DFT results

At the MACE-MPA-0 (machine-learned potential) level, Ta2Mo3 in P4/mmm shows a formation energy from the elements of -0.17 eV/atom.

According to BEEF-vdW, Bi at the Ta position in a sheet of TaHf2SSe5 (1 out of 5) has a work function φ of 5.25 eV.

According to HSE06, a neutral Se self-interstitial in Zr5Sb3Se in P63/mcm (relative to the pure elements, supercell of 36 atoms) (remark: doubtful: it includes the strain energy of another functional's geometry) has an E_form of 2.68 eV.

At the PBEsol level, Co at the Si position (site 2 of 7) in ordered Ge3.5Si3.5C in P1 (1 out of 14) shows a theoretical occupied-unoccupied gap of 0.000 eV.

At the r2SCAN level, a neutral Te vacancy (site 1 of 4) in ordered Cd0.75Zn0.25Te in Pmc21 (relative to the pure elements, supercell of 32 atoms) shows an E_form of 2.82 eV.

According to HSE06, AlPtRuTi(110) in P4mm (t_film = 4.4 Å) has a theoretical E_g of 0.00 eV.

According to HSE06, Zn at the Nb position in Nb3S4 in P63/m (1 out of 12) has a near-Fermi-level density of states (DOS, window half-width ≈ 0.4 eV) of 0.225 states/eV per atom.

According to PBEsol, ZrHfC in P3m1 has an average volume per atom of 16.5 A^3/atom.

At the GAM level, GaTi2N in P63/mmc shows a near-Fermi-level density of states (DOS, window half-width ≈ 0.4 eV) of 0.437 states/eV per atom.

According to r2SCAN, N at the O position (next to 1 Pt and 2 Sn) in PtSnO4 in I41md (1 out of 16) (remark: doubtful: the cell isn't fully relaxed) has a total magnetization of the cell of 1 Bohr magnetons and a largest local magnetic moment (spin contribution) of 0.644 Bohr magnetons.

According to r2SCAN, Au4Pd3Y(100) in I4/mmm (t_film = 6.1 Å) (remark: doubtful) has a near-Fermi-level density of states (DOS, window half-width ≈ 0.2 eV) of 0.347 states/eV per atom.

At the r²SCAN+D3(BJ) level, V16ON in Cmmm shows an average volume per atom of 12.2 A^3/atom.